First-principles data

When CInLaTi2 (P4/mmm) is calculated with PBEsol, the polycrystalline transverse sound velocity is 2.913 km s⁻¹ and the ΘD (elastic) is 361.2 K. We ran PBEsol on As2Ga6P3Sb (P-4m2) and found that its polycrystalline transverse sound velocity is 3.022 km s⁻¹ and its ΘD (elastic) is 355.1 K. We ran PBEsol on CdPb4S5 (Immm) and found that its polycrystalline transverse sound velocity is 1.924 km s⁻¹ and its ΘD (elastic) is 220.5 K. We ran r²SCAN on GeHfO8Sn2 (Cmmm) and found that its polycrystalline transverse sound velocity is 3.821 km s⁻¹ and its ΘD (elastic) is 562.2 K. We ran r²SCAN on Mn3Pd2 (P4/mmm) (remark: not the ground state; doubtful: it relaxed to a cell whose proportions differ from the given one's by over 8%) and found that its polycrystalline transverse sound velocity is 2.284 km s⁻¹ and its ΘD (elastic) is 308.6 K. When BrClH2Na4O2 (Pm) is calculated with SevenNet-l3i5 (machine-learned potential), the polycrystalline transverse sound velocity is 1.970 km s⁻¹ and the ΘD (elastic) is 256.4 K. We ran PET-OMAD-S (machine-learned potential) on NP2W3 (R32) and found that its polycrystalline transverse sound velocity is 2.786 km s⁻¹ and its ΘD (elastic) is 396.7 K. We ran PBEsol on BaPbS2 (Pm) and found that its polycrystalline transverse sound velocity is 1.687 km s⁻¹ and its ΘD (elastic) is 181.8 K. We ran PBEsol on Cs2SrSn2S4 (C2/m) and found that its polycrystalline transverse sound velocity is 1.546 km s⁻¹ and its ΘD (elastic) is 163.7 K. When Sr5Se4Te (Immm) is calculated with PBEsol, the polycrystalline transverse sound velocity is 2.407 km s⁻¹ and the ΘD (elastic) is 252.9 K. We ran HSE12s on RbLiI2O6 (Pm) and found that its polycrystalline transverse sound velocity is 1.764 km s⁻¹ and its ΘD (elastic) is 212.3 K. When CSi9 (Imm2) is calculated with r²SCAN, the polycrystalline transverse sound velocity is 5.633 km s⁻¹ and the ΘD (elastic) is 709.3 K. When GeS2Se2Si (C2) is calculated with r²SCAN, the polycrystalline transverse sound velocity is 2.186 km s⁻¹ and the ΘD (elastic) is 245.4 K. When PtRu3 (Pm-3m) is calculated with r²SCAN, the polycrystalline transverse sound velocity is 3.684 km s⁻¹ and the ΘD (elastic) is 505.2 K. We ran PET-OMat-S (machine-learned potential) on Nb2PtTa2 (Cm) and found that its polycrystalline transverse sound velocity is 2.125 km s⁻¹ and its ΘD (elastic) is 273.3 K. When GaGe2Ni9 (P-3m1) is calculated with PET-OMat-S (machine-learned potential), the polycrystalline transverse sound velocity is 3.045 km s⁻¹ and the ΘD (elastic) is 450.4 K. When Ag2Al3LiO6 (C2/m) is calculated with PBEsol, the polycrystalline transverse sound velocity is 3.255 km s⁻¹ and the ΘD (elastic) is 494.9 K. When AuBrI3K5 (Cm) is calculated with PET-OMAD-S (machine-learned potential), the polycrystalline transverse sound velocity is 1.279 km s⁻¹ and the ΘD (elastic) is 124.2 K. When BeCdS2SeZn (P21) is calculated with PET-OMAD-S (machine-learned potential), the polycrystalline transverse sound velocity is 2.618 km s⁻¹ and the ΘD (elastic) is 322.3 K. When Ge2O8SiSn (Cmmm) is calculated with PBEsol, the polycrystalline transverse sound velocity is 4.654 km s⁻¹ and the ΘD (elastic) is 723.0 K. We ran PBEsol on Co5S6Ti (P-31m) and found that its polycrystalline transverse sound velocity is 2.656 km s⁻¹ and its ΘD (elastic) is 385.8 K. We ran PET-OMat-S (machine-learned potential) on CdCu2GeS2Se2 (P1) and found that its polycrystalline transverse sound velocity is 2.200 km s⁻¹ and its ΘD (elastic) is 261.5 K. We ran PET-OMat-S (machine-learned potential) on SrNiRuSiGe (C2221) and found that its polycrystalline transverse sound velocity is 2.898 km s⁻¹ and its ΘD (elastic) is 362.9 K. We ran PET-OMAD-S (machine-learned potential) on In2MgPd3 (P-3m1) and found that its polycrystalline transverse sound velocity is 1.920 km s⁻¹ and its ΘD (elastic) is 252.5 K. We ran PBEsol on Al4As4InSb (R3m) and found that its polycrystalline transverse sound velocity is 2.818 km s⁻¹ and its ΘD (elastic) is 319.1 K. When Al3Bi3CsH3K2 (R3) is calculated with SevenNet-l3i5 (machine-learned potential), the polycrystalline transverse sound velocity is 1.284 km s⁻¹ and the ΘD (elastic) is 139.9 K. We ran PBEsol on PScSe3 (P21/m) and found that its polycrystalline transverse sound velocity is 1.943 km s⁻¹ and its ΘD (elastic) is 229.5 K. When FeCo2PtN (P4/mmm) is calculated with HSE06, the polycrystalline transverse sound velocity is 2.910 km s⁻¹ and the ΘD (elastic) is 427.2 K. When Ba2Bi2O2STe2 (C2/m) is calculated with SevenNet-0 (machine-learned potential), the polycrystalline transverse sound velocity is 1.460 km s⁻¹ and the ΘD (elastic) is 158.1 K. We ran PBEsol on MgIn2Cl4 (C2/m) and found that its polycrystalline transverse sound velocity is 1.452 km s⁻¹ and its ΘD (elastic) is 162.0 K. We ran PET-OMat-S (machine-learned potential) on Lu3Ni4Sb4Y (P-43m) and found that its polycrystalline transverse sound velocity is 2.676 km s⁻¹ and its ΘD (elastic) is 321.1 K. We ran EAM (force field) on Co2MoW5 (P-4m2) and found that its polycrystalline transverse sound velocity is 2.745 km s⁻¹ and its ΘD (elastic) is 366.1 K.